crystal, symmetry, expt., theory, remark, result
CuCd₂AlS₄ (copper cadmium aluminum sulfide), #8, -, hybrid DFT (HSE06), -, calculated Eg^dir 1.70 eV; density 4.01 g/cm3; decomposition energy (negative if stable) 66 meV/atom
GaSbO₄ (gallium antimonate), #65, -, hybrid DFT (HSE06), -, calculated Eg^dir 3.05 eV
chromatite (calcium chromate), -, -, hybrid DFT (HSE06), -, calculated Eg^dir 3.70 eV
ordered Hg₀.₇₅Cd₀.₂₅Te, #215, -, hybrid DFT (HSE06), -, calculated Eg^dir 0.33 eV; calculated energy gap including spin-orbit interaction 0.00 eV
La₃SbN₂, #11, -, hybrid DFT (HSE06), -, calculated Eg^dir 1.55 eV
BaTb₂O₄ (barium terbium oxide), #62, -, hybrid DFT (HSE06), 4f levels left out, calculated Eg^dir 4.72 eV
Cs₂SnTe₄ (cesium tin telluride), #62, "Cs2SnTe4 (orthorhombic): density = 5.04 g/cm³ (single crystal, calculated from lattice parameters, X-ray)", HSE06+D3, -, calculated Eg^dir 1.27 eV; density 5.45 g/cm3; decomposition energy (negative if stable) -5 meV/atom
Sr4Se3S, R-3m, -, hybrid DFT (HSE06), -, calculated Eg^dir 3.70 eV
Sc₃GaO₆ (scandium gallium oxide), #148, -, hybrid DFT (HSE06), -, calculated Eg^dir 6.38 eV; density 4.40 g/cm3; decomposition energy (negative if stable) 13 meV/atom
Bi2O3, P-421c, "band gap = 2.58 eV (β, tetragonal), density = 9.17 g/cm³ (β, metastable phase)", hybrid DFT (HSE06), -, calculated Eg^dir 2.86 eV; density 8.73 g/cm3; decomposition energy (negative if stable) 12 meV/atom
CaLa₄Si₃O₁₃, #173, -, hybrid DFT (HSE06), -, calculated Eg^dir 6.49 eV; calculated energy gap including spin-orbit interaction 6.49 eV
β-Ca₃Al₂N₄, -, -, hybrid DFT (HSE06), -, calculated Eg^dir 3.75 eV
tetragonal Sr₂ZnMoO₆, -, -, hybrid DFT (HSE06), -, calculated Eg^dir 3.79 eV
MgB₂C₂, #58, -, hybrid DFT (HSE06), -, calculated Eg^dir 2.59 eV; density 2.53 g/cm3; decomposition energy (negative if stable) 7 meV/atom
RhBO₃, #167, -, PBE0, -, calculated Eg^dir 4.07 eV; density 6.03 g/cm3; decomposition energy (negative if stable) -61 meV/atom
Sr2H2Te, P-3m1, -, hybrid DFT (HSE06), -, calculated Eg^dir 2.82 eV; calculated energy gap including spin-orbit interaction 2.05 eV